First-principles data

bare β-Si3N4(0001), surface Si atom (bonded to 3 N, and to O of the adsorbate; 0.2 Å below the adsorbate-free surface's top heavy atom) beside reacted Mo(CO)6 (split into C5MoO5 (on N and Si) and CO (on N and Si)), coverage 0.67 per nm² | r²SCAN on r²SCAN+rVV10 geometries (remark: the surface is metastable, as it has a lower form; other products may be lower) | ground-state partial charge on Si from Bader analysis: 3.10 e | Bader charge on Si in the core-hole state, including the charge of the hole: 3.07 e
gaseous Y(vinyl)Cl2, name: dichloro(vinyl)yttrium | G0W0@ωB97X-D3(BJ)//ωB97X-D3(BJ) (remark: not checked against measurements) | binding energy of occupied level 1 counted down from the HOMO, degenerate levels counted once: 10.1 eV | binding energy of occupied level 2 counted down from the HOMO, degenerate levels counted once: 11.1 eV | binding energy of occupied level 3 counted down from the HOMO, degenerate levels counted once: 11.4 eV | binding energy of occupied level 4 counted down from the HOMO, degenerate levels counted once: 11.6 eV | binding energy of occupied level 5 counted down from the HOMO, degenerate levels counted once: 12.0 eV | binding energy of occupied level 6 counted down from the HOMO, degenerate levels counted once: 12.4 eV